Calculated properties

According to r2SCAN+U, V<sub>2</sub>OF<sub>4</sub> (#15) (temp. 300 K) has a frequency at which the normalised accumulated lattice thermal conductivity reaches 50% of 73 cm-1 and a frequency at which the normalised accumulated lattice thermal conductivity reaches 90% of 197 cm-1. At the r2SCAN+U level, MgV<sub>2</sub>O<sub>2</sub>F<sub>6</sub> (#1) (temp. 600 K) shows a frequency at which the normalised accumulated lattice thermal conductivity reaches 50% of 58 cm-1 and a frequency at which the normalised accumulated lattice thermal conductivity reaches 90% of 320 cm-1. According to r2SCAN, Ca6GeO8 (Fm-3m) (at 600 K) has a frequency at which the normalised accumulated lattice thermal conductivity reaches 50% of 78 cm-1 and a frequency at which the normalised accumulated lattice thermal conductivity reaches 90% of 229 cm-1. According to r2SCAN, Ca<sub>2</sub>BiScO<sub>6</sub> (#14) (temp. 300 K) has a frequency at which the normalised accumulated lattice thermal conductivity reaches 50% of 60 cm-1 and a frequency at which the normalised accumulated lattice thermal conductivity reaches 90% of 208 cm-1. At the r2SCAN+rVV10 level, K<sub>3</sub>BS<sub>3</sub> (#14) (temp. 300 K) shows a frequency at which the normalised accumulated lattice thermal conductivity reaches 50% of 35 cm-1 and a frequency at which the normalised accumulated lattice thermal conductivity reaches 90% of 124 cm-1. At the r2SCAN level, MgB<sub>9</sub>N (#166) (temp. 600 K) shows a frequency at which the normalised accumulated lattice thermal conductivity reaches 50% of 295 cm-1 and a frequency at which the normalised accumulated lattice thermal conductivity reaches 90% of 685 cm-1. According to r2SCAN+U, MgNi<sub>2</sub>O<sub>3</sub> (#164) (temp. 300 K) has a frequency at which the normalised accumulated lattice thermal conductivity reaches 50% of 108 cm-1 and a frequency at which the normalised accumulated lattice thermal conductivity reaches 90% of 306 cm-1. At the r2SCAN level, LaOBr (#129) (temp. 600 K) shows a frequency at which the normalised accumulated lattice thermal conductivity reaches 50% of 62 cm-1 and a frequency at which the normalised accumulated lattice thermal conductivity reaches 90% of 340 cm-1. At the r2SCAN+rVV10 level, InSe<sub>3</sub> (#1) (temp. 300 K) shows a frequency at which the normalised accumulated lattice thermal conductivity reaches 50% of 26 cm-1 and a frequency at which the normalised accumulated lattice thermal conductivity reaches 90% of 73 cm-1. At the r2SCAN+U level, LaMn<sub>3</sub>Ga<sub>4</sub>O<sub>12</sub> (#204) (temp. 600 K) shows a frequency at which the normalised accumulated lattice thermal conductivity reaches 50% of 67 cm-1 and a frequency at which the normalised accumulated lattice thermal conductivity reaches 90% of 216 cm-1. At the r2SCAN level, Na<sub>3</sub>SnSi<sub>3</sub>O<sub>9</sub>F (#12) (temp. 300 K) shows a frequency at which the normalised accumulated lattice thermal conductivity reaches 50% of 55 cm-1 and a frequency at which the normalised accumulated lattice thermal conductivity reaches 90% of 212 cm-1. At the r2SCAN level, ZnPtIrO6 (P-31c) (at 600 K) shows a frequency at which the normalised accumulated lattice thermal conductivity reaches 50% of 68 cm-1 and a frequency at which the normalised accumulated lattice thermal conductivity reaches 90% of 208 cm-1. At the r2SCAN level, CaGa<sub>2</sub>As<sub>2</sub> (#194) (temp. 300 K) shows a frequency at which the normalised accumulated lattice thermal conductivity reaches 50% of 68 cm-1 and a frequency at which the normalised accumulated lattice thermal conductivity reaches 90% of 146 cm-1. At the r2SCAN level, Ba<sub>3</sub>SrRhO<sub>6</sub> (#167) (temp. 300 K) shows a frequency at which the normalised accumulated lattice thermal conductivity reaches 50% of 55 cm-1 and a frequency at which the normalised accumulated lattice thermal conductivity reaches 90% of 161 cm-1. At the r2SCAN level, yavapaiite-type BaGe(PO<sub>4</sub>)<sub>2</sub> (#12) (temp. 300 K) shows a frequency at which the normalised accumulated lattice thermal conductivity reaches 50% of 85 cm-1 and a frequency at which the normalised accumulated lattice thermal conductivity reaches 90% of 326 cm-1. According to r2SCAN, Cu2FeSiS4 (I-42m) (at 600 K) has a frequency at which the normalised accumulated lattice thermal conductivity reaches 50% of 42 cm-1 and a frequency at which the normalised accumulated lattice thermal conductivity reaches 90% of 78 cm-1. At the r2SCAN level, hexagonal Ta<sub>2</sub>N (#162) (temp. 300 K) shows a frequency at which the normalised accumulated lattice thermal conductivity reaches 50% of 106 cm-1 and a frequency at which the normalised accumulated lattice thermal conductivity reaches 90% of 165 cm-1. At the r2SCAN level, spinel Na<sub>2</sub>WO<sub>4</sub> (temp. 600 K) shows a frequency at which the normalised accumulated lattice thermal conductivity reaches 50% of 57 cm-1 and a frequency at which the normalised accumulated lattice thermal conductivity reaches 90% of 363 cm-1. At the r2SCAN level, Li2B4O7 (I41cd) (at 600 K) shows a frequency at which the normalised accumulated lattice thermal conductivity reaches 50% of 67 cm-1 and a frequency at which the normalised accumulated lattice thermal conductivity reaches 90% of 633 cm-1. According to r2SCAN, HgGa4P4Se (R3m) (at 300 K) has a frequency at which the normalised accumulated lattice thermal conductivity reaches 50% of 90 cm-1 and a frequency at which the normalised accumulated lattice thermal conductivity reaches 90% of 137 cm-1. At the r2SCAN+U level, langasite Ba<sub>3</sub>Fe<sub>3</sub>TaSi<sub>2</sub>O<sub>14</sub> (temp. 300 K) shows a frequency at which the normalised accumulated lattice thermal conductivity reaches 50% of 44 cm-1 and a frequency at which the normalised accumulated lattice thermal conductivity reaches 90% of 212 cm-1. At the r2SCAN+rVV10 level, BiGaAlSe<sub>4</sub> (#126) (temp. 300 K) shows a frequency at which the normalised accumulated lattice thermal conductivity reaches 50% of 25 cm-1 and a frequency at which the normalised accumulated lattice thermal conductivity reaches 90% of 130 cm-1. According to r2SCAN, CdSb-type ZnAs (temp. 300 K) has a frequency at which the normalised accumulated lattice thermal conductivity reaches 50% of 37 cm-1 and a frequency at which the normalised accumulated lattice thermal conductivity reaches 90% of 78 cm-1. According to r2SCAN, RuP<sub>2</sub>O<sub>7</sub> (#2) (temp. 600 K) has a frequency at which the normalised accumulated lattice thermal conductivity reaches 50% of 64 cm-1 and a frequency at which the normalised accumulated lattice thermal conductivity reaches 90% of 210 cm-1.